Within r²SCAN+rVV10, triclinic AuIBr (P-1) is found to have an ε_2 at 0.5 eV excluding the intraband (Drude) term of 12, an ε_2 at 0.75 eV excluding the intraband (Drude) term of 14, an ε_2 at 1 eV excluding the intraband (Drude) term of 4.6, an ε_2 at 1.25 eV excluding the intraband (Drude) term of 0.33, an ε_2 at 1.5 eV excluding the intraband (Drude) term of 1.4 and an ε_2 at 2 eV excluding the intraband (Drude) term of 3.4.